Calculated properties

According to HSE06, ScInCr$_2$O$_8$ (P-3m1) (remark: doubtful: two programs disagree under PBEsol) has a formation energy of -1.88 eV/atom.

According to r2SCAN, a neutral Mg antisite on the Y site in Mg$_3$Y$_3$IrCuZn (P3) (27-atom cell) has a mean outward shift of the defect site's first shell of neighbours of -0.039 Å and a largest shift of a host atom of 0.124 Å.

At the PBEsol level, a neutral N vacancy (site 3 of 4) in Zr5Ti3N4 (Pmm2) (36-atom cell) shows a density of states within about 0.4 eV of the Fermi level of 0.633 states/eV per atom.

At the AM05 level, an As dopant on an O site (site 2 of 2) in behoite (BeH$_2$O$_2$) (1 in 16) (remark: doubtful: the result may have an error that comes from the set-up or the analysis) shows a largest spin moment on one atom of 0.372 μB.

At the HSE06 level, WRhNi6 (I4/mmm) (remark: doubtful: it includes the strain energy of another functional's geometry) shows a formation energy of 0.01 eV/atom.

According to LDA, a neutral vacancy on the Sr sublattice in Sr$_2$RuAlO$_6$ (Fm-3m) (40-atom cell) (remark: not the ground state) has a calculated gap between filled and empty levels of 0.000 eV.

According to MS1, the (100) surface of LiBaGaP$_2$ (C2/m) (21.6 Å film) has an electron affinity of 2.43 eV.

According to PET-MAD-S 1.6 (machine-learned potential), Ir$_4$ZnSn$_7$ (Amm2) (middle pair) has an interaction energy of the pair (negative for attraction) of -0.034 eV.